DFT results

Formula	Symmetry	Case	Theory	Result
Ag3PS4	Pmn2_1	+1.2% biaxial strain in the (001) plane	r²SCAN	distance from phosphorus to the furthest atom in its first coordination sphere 2.070 angstrom; strain along the (001) plane normal -1.453 %
ordered AlP0.875As0.125	Pmm2	+2% uniaxial strain along [010]	GGA-PBE	distance from phosphorus to the furthest atom in its first coordination sphere 2.412 angstrom; mean lateral strain ε_lat -0.504 %
MnCoP (manganese cobalt phosphide)	Pnma	-1.5% biaxial strain in the (001) plane	GGA-PBE	distance from phosphorus to the furthest atom in its first coordination sphere 2.498 angstrom; strain along the (001) plane normal 1.081 %
ordered In0.5Al0.5P0.5As0.5	Pmm2	-3% biaxial strain in the (001) plane	GGA-PBEsol	distance from phosphorus to the furthest atom in its first coordination sphere 2.523 angstrom; strain along the (001) plane normal 3.164 %
ordered Ta0.5Nb0.5As0.5P0.5	Imm2	+1.5% biaxial strain in the (010) plane	GGA-PBEsol	distance from phosphorus to the furthest atom in its first coordination sphere 2.555 angstrom; strain along the (010) plane normal -1.387 %
ScGa2PO7	Cm	+0.75% uniaxial strain along [010]	LDA	distance from phosphorus to the furthest atom in its first coordination sphere 1.562 angstrom; mean lateral strain ε_lat -0.184 %
NaCrP2S7	C2	+2.4% biaxial strain in the (001) plane	GGA-PBE	distance from phosphorus to the furthest atom in its first coordination sphere 2.152 angstrom; strain along the (001) plane normal -1.345 %
Ga3NPAs	Cm	-0.5% biaxial strain in the (001) plane	GGA-PBEsol	distance from phosphorus to the furthest atom in its first coordination sphere 2.367 angstrom; strain along the (001) plane normal 0.423 %